Computed values

- GeHfSiO6 [P2]: MACE-MPA-0 (machine-learned potential) (remark: doubtful: the cell and its end members may not have kept one structure) energy relative to the composition-weighted average of GeSi2O6 and GeHf2O6 in their C222 forms -0.246 meV per atom